DFT results

Nb10CoIr (C2/m) by MACE-MPA-0 (machine-learned potential) (remark: doubtful: the cell and its end members may not have kept one structure) => energy of mixing ΔE_mix (reference states: Nb₅Ir and Nb₅Co, both in space group Cmmm) -7.050 meV per atom